{"compound": "Sc2CoAl", "space_group": "P4/mmm", "method": "HISS", "DOS near EF (about ±0.2 eV) [states/eV per atom]": 0.329, "spin polarization near the Fermi level [%]": -0.36, "maximum local spin moment [Bohr magnetons]": 1.723}